First-principles data

Within Boltzmann equation in PET-MAD, on a structure that the potential relaxed and DFT didn't, zinc-blende Ge0.5Si0.5 (temperature: 300) is found to have a mean lattice contribution to the thermal conductivity at 300 K with all elements monoisotopic (Boltzmann equation, machine-learnt potential) of 189.89 W/(m·K), a wave-like tunneling fraction of κ_L at 300 K from the Boltzmann transport equation with a machine learning potential of 0.27 %, a four-phonon scattering rate normalized to the total rate for heat-carrying phonons at 300 K (BTE with MLP force constants) of 16.4 % and a MFP below which phonons contribute 50% of κ_lat at 300 K (ML potential, BTE) of 1157.6 nm.